Calculations on a neutral Ca atom on Ga's site in clean GaN(0001) surface with gallium adatoms in a (2×2) arrangement (1.05 nm² cell) with HSE06-D3(BJ)//r²SCAN+rVV10 (remark: r2SCAN+rVV10 missed its lab check; includes a rearrangement of the surface; the polar slab has an unscreened field) yield a segregation energy from the fifth atomic layer to the top atomic layer (a site that bears an adatom) (negative if favourable) of -1.21 eV, a segregation energy from the fifth atomic layer to the top atomic layer (a threefold site) (negative if favourable) of -1.88 eV and a segregation energy E_seg in the third atomic layer relative to the fifth (negative if favourable) of 0.06 eV.
With RPBE//r²SCAN+rVV10, we obtain for a neutral Mg atom on Ga's site in GaN (0001) growth surface, 2×2, with N adatoms and H surface coverage (1.05 nm² cell) (remark: r2SCAN+rVV10 missed its lab check; the dopant has lost some of that site's bonds; the polar slab has an unscreened field) a segregation energy from the fifth atomic layer to the top atomic layer (a site that bears an adatom) (negative if favourable) of -0.31 eV.